Computed values

crystal  symmetry  case  method  remark  E_form [eV]
Ag₃CuI₄  P4̄3m  neutral vacancy on the Cu sublattice (V_Cu), 32-atom cell, from the pure elements  DFT-r2SCAN  doubtful: it includes the strain energy of another functional's geometry  0.17
MoAl₅  P6₃22  neutral antisite Al on the Mo sublattice (Al_Mo), 48-atom cell, Mo-rich  AM05  doubtful: it includes the strain energy of another functional's geometry  2.73
ordered In₀.₅Ga₀.₅P₀.₅As₀.₅  R3m  neutral vacancy on the Ga sublattice (V_Ga), 28-atom cell, from the pure elements  SevenNet-0+D3(BJ) (machine-learned potential)  -  2.22
α-cesium bifluoride  -  neutral vacancy on the Cs sublattice (V_Cs), 32-atom cell, from the pure elements  MACE-MPA-0 (machine-learned potential)  -  4.34
WC-type niobium nitride  -  neutral vacancy on the Nb sublattice (V_Nb), 36-atom cell, Nb-rich  MACE-MPA-0 (machine-learned potential)  -  2.47
InGaAl2O6  R3  neutral In vacancy, 40-atom cell, from the pure elements  DFT-r2SCAN  doubtful: it includes the strain energy of another functional's geometry  8.57
Ta₂PdSe₆  C2/m  neutral vacancy on the Se sublattice (V_Se) (site 3 of 3), 27-atom cell, from the pure elements  PET-MAD-S 1.6 (machine-learned potential)  doubtful: it includes the strain energy of another functional's geometry  2.43
BaSr₂O₃  P3̄m1  neutral vacancy on the O sublattice (V_O) (next to 6 Sr), 24-atom cell, from the pure elements  DFT-PBE  doubtful: it includes the strain energy of another functional's geometry  6.46
Nb5CN4  I4/m  neutral Nb vacancy (next to 2 C and 4 N), 30-atom cell, from the pure elements  DFT-PBE  -  0.67
ordered SnS₁.₅Te₀.₅  Ima2  neutral vacancy on the S sublattice (V_S) (site 1 of 2), 24-atom cell, from the pure elements  MACE-MPA-0 (machine-learned potential)  -  1.09
ordered Na₀.₅Li₀.₅Ta₀.₅Nb₀.₅O₃  C2  neutral Cu interstitial defect (Cuᵢ), 30-atom cell, from the pure elements  SevenNet-l3i5 (machine-learned potential)  -  2.09
ordered Sn₀.₂Si₀.₈C  P3m1  neutral vacancy on the Si sublattice (V_Si) (site 4 of 4), 30-atom cell, from the pure elements  PET-OMat-S (machine-learned potential)  -  7.18
MgHgZn3S5  Cm  neutral Zn vacancy (site 3 of 3), 30-atom cell, from the pure elements  MACE-MPA-0 (machine-learned potential)  -  3.61
rock-salt SrSe  Fm-3m  neutral Sr vacancy, 32-atom cell, Se-rich  DFT-r2SCAN  -  2.83
Co7Al9  Pm-3m  neutral Co-on-Al antisite (next to 8 Al and 6 Co), 32-atom cell, Co-rich  optB86b-vdW  doubtful: it includes the strain energy of another functional's geometry  -2.92
TiMoS₂Se₂  P6̄m2  neutral antisite S on the Se sublattice (S_Se), 24-atom cell, from the pure elements  r²SCAN+D3(BJ)  -  -0.41
GaAl2P2Sb  P3m1  neutral Sb-on-Ga antisite, 24-atom cell, from the pure elements  optB88-vdW  doubtful: it includes the strain energy of another functional's geometry  2.65
GeBi₃SbTe₇  P3m1  neutral vacancy on the Te sublattice (V_Te) (site 3 of 7), 36-atom cell, from the pure elements  DFT (LDA)  doubtful  1.71
ordered MoS₀.₇₅Se₀.₇₅Te₀.₅  Pm  neutral antisite Te on the Se sublattice (Te_Se) (site 3 of 3), 24-atom cell, from the pure elements  vdW-DF  doubtful: it includes the strain energy of another functional's geometry  1.01
ordered Sn₀.₃₇₅Si₀.₁₂₅Ge₀.₅  P3m1  neutral Sn self-interstitial (Snᵢ), 32-atom cell, from the pure elements  DFT (LDA)  -  1.62
ordered Ge₁.₅Si₁.₅N₄  P6̄  neutral vacancy on the N sublattice (V_N) (next to 1 Ge and 2 Si), 28-atom cell, from the pure elements  DFT-PBE  -  4.20
D019 yttrium trialuminide  -  neutral Al self-interstitial (Alᵢ), 24-atom cell, Al-rich  DFT-PBEsol  -  3.69
GeSi2N4  Cc  neutral N vacancy (site 1 of 4), 28-atom cell, from the pure elements  DFT-PBE  doubtful: it includes the strain energy of another functional's geometry  3.85
Ge₂SiN₄  I4̄2d  neutral antisite Ge on the Si sublattice (Ge_Si), 28-atom cell, from the pure elements  DFT-r2SCAN  -  2.65